First-principles data

clean Al(111), ordered monolayer of the carboxylic acid C5H10O2 (R-COOH → RCOO* + ½ H2, R = butyl), 4.84 molecules/nm², 1 per cell
functional: rev-vdW-DF2
remark: this kind of calculation missed its lab check; such changes were mostly too negative; a thicker slab binds a little more weakly
Φ_coated − Φ_uncoated: -1.76 eV

clean Ta(110), ordered monolayer of the alkyne C12H5F17 (R-C≡CH → RCC* + ½ H2, R = 1H,1H,2H,2H-perfluorodecyl), 3.72 molecules/nm², 2 per cell
functional: BEEF-vdW on rev-vdW-DF2 geometries
remark: this kind of calculation missed its lab check; such changes were mostly too negative
Φ_coated − Φ_uncoated: 0.93 eV

clean Ni(111), ordered monolayer of the phosphonic acid C12H11O3P (R-PO(OH)2 → RPO3H* + ½ H2, R = biphenyl-4-yl), 4.81 molecules/nm², 2 per cell
functional: rev-vdW-DF2
remark: this kind of calculation missed its lab check; such changes were mostly too negative
Φ_coated − Φ_uncoated: -1.62 eV

pristine m-ZrO2(-111), ordered monolayer of the carboxylic acid C7H5F9O2 (R-COOH → RCOO* + H*, R = 1H,1H,2H,2H-perfluorohexyl, H* on a surface anion), 3.38 molecules/nm², 3 per cell
functional: r²SCAN+rVV10 on rev-vdW-DF2 geometries
remark: this kind of calculation missed its lab check; such changes were mostly too negative
work function shift ΔΦ on coating (vacuum-level step, excluding band bending): 0.18 eV

bare tetragonal SrTiO3(001), TiO2-ended, ordered monolayer of the amine C4H11N (R-NH2 → RNH2*, R = butyl), 4.95 molecules per nm², 3 per cell
functional: rev-vdW-DF2
remark: this kind of calculation missed its lab check; such changes were mostly too negative
work function shift ΔΦ on coating (vacuum-level step, excluding band bending): -2.85 eV

hydroxylated α-Al2O3(0001), with 15.3 bridging OH per nm², ordered monolayer of the silanetriol C11H27NO3Si (O-H* + R-Si(OH)3 → O-Si(OH)2R* + H2O, R = 11-aminoundecyl), 5.11 molecules per nm², 1 per cell
functional: optB88-vdW on rev-vdW-DF2 geometries
remark: this kind of calculation missed its lab check; such changes were mostly too negative; the silanes aren't cross-linked
work function shift ΔΦ on coating (vacuum-level step, excluding band bending): 0.75 eV

bare (10-10)-oriented GaN surface, ordered monolayer of the phosphonic acid C11H23O3P (R-PO(OH)2 → RPO3H* + H*, R = undec-10-enyl, H* on a surface anion), 3.04 molecules/nm², 1 per cell
functional: rev-vdW-DF2
remark: this kind of calculation missed its lab check; such changes were mostly too negative; protons moved, so the layer isn't quite the equation's product
work function shift ΔΦ on coating (vacuum-level step, excluding band bending): 0.68 eV

bare RuO2(110), ordered monolayer of C6H6O (R-OH → RO* + H*, R = phenyl, H* on a surface anion), 3.4 molecules per nm², 2 per cell
functional: BEEF-vdW on rev-vdW-DF2 geometries
remark: this kind of calculation missed its lab check; r2SCAN+rVV10's magnetism here may be an artefact; such changes were mostly too negative; without spin, though the layer may be magnetic
Φ_coated − Φ_uncoated: -0.79 eV

α-quartz SiO2(0001) surface with a geminal silanol density of 9.7 nm⁻², ordered monolayer of the aminosilane C11H19NSi (O-H* + R-SiMe2(NMe2) → O-SiMe2R* + HNMe2, R = benzyl), 2.44 molecules/nm², 2 per cell
functional: optB88-vdW on rev-vdW-DF2 geometries
remark: this kind of calculation missed its lab check; such changes were mostly too negative
work function shift ΔΦ on coating (vacuum-level step, excluding band bending): -0.72 eV

bare RuAl(110), ordered monolayer of the thiol C11H22S (R-SH → RS* + ½ H2, R = undec-10-enyl), 3.99 molecules per nm², 1 per cell
functional: rev-vdW-DF2
remark: this kind of calculation missed its lab check; r2SCAN+rVV10's magnetism here may be an artefact; such changes were mostly too negative
Φ_coated − Φ_uncoated: -0.95 eV

hydroxylated monoclinic HfO2(001) with 7.6 bridging OH per nm², ordered monolayer of the silanetriol C8H20O3Si (O-H* + R-Si(OH)3 → O-Si(OH)2R* + H2O, R = octyl), 3.79 molecules/nm², 1 per cell
functional: optB88-vdW on rev-vdW-DF2 geometries
remark: this kind of calculation missed its lab check; such changes were mostly too negative; the silanes aren't cross-linked
work function shift ΔΦ on coating (vacuum-level step, excluding band bending): -0.59 eV

clean rutile TiO2(110), ordered monolayer of the thiol C6H6S (R-SH → RS* + H*, R = phenyl, H* on a surface anion), 5.23 molecules/nm², 2 per cell
functional: r²SCAN+rVV10 on rev-vdW-DF2 geometries
remark: this kind of calculation missed its lab check; sensitive to the slab's thickness; such changes were mostly too negative; not every molecule is bonded to the surface; protons moved, so the layer isn't quite the equation's product
work function shift ΔΦ on coating (vacuum-level step, excluding band bending): -0.57 eV